[r2SCAN meta-GGA] an O vacancy near the interface of amorphous HfO2 on amorphous InGa3Zn2O8, 0.7 Å into the amorphous InGa3Zn2O8 from interface 1 (remark: one site in one model; a metastable level in HSE06; the glass itself may hold the carrier; includes a wider rearrangement of the stack; the same calculation in HSE06 missed its lab check): E_t − E_v (+1/0), a-InGa3Zn2O8 = 1.46 eV
[r2SCAN meta-GGA] O-vacancy defect near the interface of an amorphous Al2O3 film on amorphous InGa3Zn2O8, interface 1, depth 4.0 Å into a-InGa3Zn2O8, CN(Ga) = 2, CN(In) = 1 (remark: one site in one model; a metastable level in HSE06; the glass itself may hold the carrier; the same calculation in HSE06 missed its lab check): E_t − E_v (+1/0), a-InGa3Zn2O8 = 1.24 eV